tetragonal AlN2Y (No. 122) was studied in GGA-PBEsol, where its enthalpy of formation equals -1.46 eV per atom.

cubic CMg2Pt6 (No. 225) was studied in PET-MAD-S 1.6 (machine-learned potential), where its enthalpy of formation equals -0.43 eV per atom.

tetragonal La2MnO2 (No. 139) was studied in HSE (remark: not the ground state; doubtful: it includes the strain energy of another functional's geometry), where its enthalpy of formation equals -2.23 eV per atom.

Within MS2, orthorhombic lanthanum tantalate (remark: doubtful: it includes the strain energy of another functional's geometry) is found to have an enthalpy of formation of -3.39 eV per atom.